First-principles data

Formula; Symmetry; System; Method; Remark; Result
(001) CsPt2Ge2 surface; No. 139; -; DFT-PBE; -; γ_surf 0.24 J m⁻²
Pd/Pd(100) at 445 K and 0.5 ML/s; -; -; DFT-PBE; -; "on-terrace diffusion activation energy Ea 0.730 eV; migration barrier over a descending step 0.856 eV"
A15 Ti3Hg; Pm-3n; (110) surface; r²SCAN+rVV10; -; γ_surf 2.48 J m⁻²
TlLaTe2; No. 166; -; r²SCAN+rVV10; -; net spin moment 0.00 μ_B/atom
TbNi4Ga; No. 216; -; DFT-r2SCAN; -; formation energy -0.38 eV per atom
SnTeO5; C2221; (011) surface; DFT-r2SCAN; -; "ionization potential (semilocal DFT) 8.98 eV; semilocal EA 7.72 eV"
(0001) RbLi3Nb4O8 surface; No. 164; a different cut; DFT-r2SCAN; may be polar; γ_surf 2.19 J m⁻²
WS2 with 25% MoS2, doped with 10^20.5 cm⁻³ Nb, grown at 1100 °C with anion share 0.92; -; -; r²SCAN; -; "log₁₀ of the hole density in cm⁻³ 20.50; acceptor level measured from the valence-band edge 0.107 eV; solute supersaturation Δμ -0.254 eV"